Calculated properties

compound & symmetry & case & functional & remark & result \\
\hline
Mo$_6$Ti$_2$CN$_3$ & C2, no. 5 & neutral vacant N site (next to 6 Mo), 36-atom supercell, elemental reference states & DFT-LDA & doubtful: it includes the strain energy of another functional's geometry & energy of formation 3.00 eV \\
Pd$_2$AgScIn$_2$ & I4mm, no. 107 & - & GGA-PBEsol & - & average volume per atom 17.9 Å³/atom \\
TlHCl$_2$ & P2$_1$/m, no. 11 & In-on-Tl substitution, site fraction 1/8 & DFT-LDA & doubtful: it includes the strain energy of another functional's geometry & ΔE$_{sub}$ 0.39 eV \\
AlIn$_2$As$_3$ & C2, no. 5 & (1 0 0)-oriented surface, 18.9 Å slab & HSE & - & calculated smallest valence-to-conduction band gap at the same k-point 1.454 eV \\
Ru$_2$SrGeAs & I4mm, no. 107 & Fe-on-Ru substitution, site fraction 1/10 & HSE & - & ΔE$_{sub}$ 2.27 eV \\
AlInO$_3$ & R3, no. 146 & Si-on-Al substitution (site 2 of 2), site fraction 1/8 & BEEF-vdW & - & ΔE$_{sub}$ 2.17 eV \\
Pd3InSn2 & Cmcm & (100) surface, 12.2 Å film & GGA-PBEsol & - & E$_{surf}$ 1.19 J/m^2 \\
ordered W$_{0.75}$Mo$_{0.25}$ & I4/mmm, no. 139 & (1 0 0)-oriented surface, 11.1 Å slab & HSE & doubtful: it includes the strain energy of another functional's geometry & E$_{surf}$ 3.68 J/m^2 \\
lanthanum tantalate & Cmc2$_1$, no. 36 & Ir-on-Ta substitution, site fraction 1/4 & r²SCAN & - & ΔE$_{sub}$ 8.81 eV \\
SnPdGd & P$\bar{6}$2m, no. 189 & - & BEEF-vdW & doubtful: it includes the strain energy of another functional's geometry & formation energy from the elements -0.86 eV/atom \\
InNiRuZr & F$\bar{4}$3m, no. 216 & vanadium-on-Zr substitution, site fraction 1/8 & GGA-PBEsol & - & ΔE$_{sub}$ 1.41 eV \\
Pt$_3$Se$_4$ & R$\bar{3}$m, no. 166 & neutral N at an interstitial site, periodic cell with 28 atoms & HSE03 & - & density of states N(E) averaged over approximately E$_F$ ± 0.4 eV 0.320 states/eV per atom \\
Nb$_5$B$_2$As & Fmmm, no. 69 & neutral vacant Nb site (14-fold site), periodic cell with 32 atoms & GGA-PBEsol & - & density of states N(E) averaged over approximately E$_F$ ± 0.4 eV 0.430 states/eV per atom \\
CuSrGe & I4$_1$md, no. 109 & - & r²SCAN & - & a 4.340 Å; lattice parameter c 14.59 Å; density ρ 5.409 g cm⁻³; mean nearest-neighbor separation 2.715 Å; smallest interatomic separation 2.454 Å \\
MgIrGe & P4/nmm & - & BLYP & - & calculated bandgap 0.00 eV \\
NbCs$_2$Br$_2$I$_4$ & C2/m, no. 12 & (0 0 1)-oriented surface, 13.1 Å slab & TM & - & density of states N(E) averaged over approximately E$_F$ ± 0.2 eV 1.216 states/eV per atom \\